Simulation summary

Formula; Space group; Functional; Result
AlIn2LaMg; I-4m2, #119; r2SCAN; "field gradient Vzz (La) 5.65 ×10²¹ V/m²; field gradient's asymmetry (La) 0.00; quadrupole coupling size (La) 28.2 MHz; highest NQR line (La) 6.03 MHz; field gradient Vzz (Mg) -1.04 ×10²¹ V/m²; field gradient's asymmetry (Mg) 0.00"
Y3AgGa; Cmcm; r2SCAN; "elastic constant (C44) 41.6 GPa; elastic constant (C55) 31.5 GPa; elastic constant (C66) 43.1 GPa"
Ca2Pt2InGe3; Cm; r2SCAN; "interband ε2 (0.5 eV) 47; interband ε2 (0.75 eV) 37; interband ε2 (1 eV) 26; interband ε2 (1.25 eV) 17; interband ε2 (1.5 eV) 15; interband ε2 (2 eV) 14"
Ag2Cr2O6Pd; C2/m, #12; r2SCAN+U; volume 13.1 Å³ per atom
F2Fr5NbO4; Amm2, #38; r2SCAN+rVV10; "electron mass (along b) 0.40 m_e; electron mass (along c) 0.43 m_e; electron mass (along a) 0.45 m_e"
K2Li2Te4Th; C2/m, #12; r2SCAN+rVV10; "quadrupole coupling size (Li) 0.024 MHz; highest NQR line (Li) 0.014 MHz; field gradient Vzz (Th) 8.32 ×10²¹ V/m²; field gradient's asymmetry (Th) 0.57; quadrupole coupling size (Th) 626 MHz; highest NQR line (Th) 178 MHz"
TlY3O6; R-3; r2SCAN; formation energy -3.07 eV per atom
Ir2Se2Y7; Imm2, #44; r2SCAN; "mean Bader charge (Y) 1.37 e; mean Bader charge (Ir) -3.17 e; mean Bader charge (Se) -1.63 e"